DFT results

At the HSE06 hybrid DFT level, N on O's site next to interstitial F in monoclinic HfO2 (P21/c) (charge -1, spin 1/2, on the O site with 3 Hf at a mean 2.08 Å, about C1 symmetry, nucleus: F with 1 N at 2.15 Å, 3 Hf at 2.20 to 2.57 Å and 3 O at 2.34 to 2.46 Å, part of the defect, 2.15 Å from the atom with the most spin) (remark: this charge is never the stable one; in a test radical the isotropic part was over 25% off the all-electron value) shows an isotropic ¹⁹F hyperfine coupling constant of 568 MHz and a ¹⁹F dipolar hyperfine coupling T (A∥ = A_iso + 2T) of 149 MHz.